Calculated properties

At the MS1 level, ordered LiAgSe0.5S0.5 (Pm, No. 6) shows a mixing energy relative to LiAgS and LiAgSe in the Pmn21 structure of 2.735 meV atom⁻¹.